Computed values

V2WFe in No. 225, neutral iron vacancy defect (Va_Fe), 32-atom simulation cell, with respect to the elemental phases by BEEF-vdW => formation energy 3.10 eV
Ta4Cr3 in No. 191, neutral tantalum vacancy defect (VTa) (15-fold site), calculated in a cell of 28 atoms by DFT-PBEsol => density of states within about 0.4 eV of the Fermi level 0.991 states/eV per atom
BaSrCdPBi in No. 36, (010) face, 17.0 Å thick film by DFT (LDA) => work function 2.68 eV
CaCuSb in No. 194, (11-20) face, 8.8 Å thick film by HLE17 => electron affinity 3.65 eV
Ru2PtGa4 in No. 139, iridium on the platinum site (IrPt), 1 out of 4 by DFT-PBEsol => density of states within about 0.4 eV of the Fermi level 0.377 states/eV per atom
NaPrTiO4 in P4/nmm by DFT-PBEsol => density of states within about 0.4 eV of the Fermi level 0.816 states/eV per atom, spin polarisation near the Fermi level 96.47 %, largest spin moment on one atom 1.808 μB
Pb3Sn2Se4Te in No. 160, (11-20) face, 4.3 Å thick film by PET-MAD-S 1.6 (machine-learned potential) => surface energy 0.19 J/m2
La2Rh5B4 in No. 69, gold on the rhodium site (AuRh) (site 1 of 3), 1 out of 15 by DFT-r2SCAN => substitution energy 1.97 eV